Calculated properties

| crystal | case | theory | remark | relative TS energy (separated reactants = 0) [eV] | reverse activation energy relative to the adsorbed products [eV] |
|---|---|---|---|---|---|
| α-cristobalite SiO2(101) at a single-silanol coverage of 4.9 groups/nm² | etch step (*O)3TiF + HF(g) + H2O(g) → (*O)2TiF2···*OH + H2O(g) (HF adding across the Ti-O back bond, with H2O as the proton's relay; Ti in place of the reacting Si atom), 1.63 nm² slab model | r2SCAN+rVV10 | this method missed its lab check on barriers | -1.43 | 0.15 |